formula; space group; theory; remark; intrinsic Seebeck coefficient at 300 K [μV K⁻¹]; intrinsic Seebeck coefficient at 600 K [μV K⁻¹]; intrinsic Seebeck coefficient at 900 K [μV K⁻¹]
ZrSe3; Cmcm; r2SCAN + spin-orbit coupling; The undoped crystal's own electrons and holes change the coefficient by 10 μV/K or more up to 10¹⁹ per cm³ at 600 K and up to 10²⁰ at 900 K, and the second set's often at heavier doping and lower temperature too. Those values, of which some even have their sign reversed, hang on the gap, and on giving electrons and holes the same relaxation time. r2SCAN usually makes a gap too narrow. HSE06 gives these bands a gap of 0.91 eV; -331; -252; -221